1. alpha-Al2O3, Zn_Al-Cu_i associate, in its lowest form at each charge: HSE06 hybrid DFT (remark: the supercell may bias an open shell's anisotropy; not checked against measurements) strain derivative of the defect formation energy, dE_f/dε, for biaxial tension in the (001) plane, q = +1, E_F at the VBM -142 meV/%, minimum ∂E_form/∂ε over orientations, uniaxial tension along [100] with lateral relaxation, charge state +1, Fermi level at E_v -81 meV/%, maximum strain derivative of the defect formation energy over orientations, uniaxial tension along [100], charge state +1, Fermi level at the VBM -31 meV/%
2. monoclinic HfO2, Sr_Hf-v_O associate, in its lowest form at each charge: HSE06 hybrid DFT (remark: the supercell may bias an open shell's anisotropy; not checked against measurements) strain derivative of the defect formation energy, dE_f/dε, for biaxial tension in the (001) plane, q = -1, E_F at the VBM -195 meV/%, formation energy change per unit tensile strain under [100] uniaxial stress, q = -1, E_F at the valence band maximum -78 meV/%
3. α-quartz SiO2 in P3221, N on O's site next to interstitial Na, in its lowest form at each charge: DD-r2SCAN (remark: the supercell may bias an open shell's anisotropy; not checked against measurements) strain derivative of the defect formation energy, dE_f/dε, for biaxial tension in the (001) plane, q = +1, E_F at the VBM -94 meV/%, minimum ∂E_form/∂ε over orientations, uniaxial tension along [100] with lateral relaxation, charge state +1, Fermi level at E_v -76 meV/%, maximum strain derivative of the defect formation energy over orientations, uniaxial tension along [100], charge state +1, Fermi level at the VBM 1 meV/%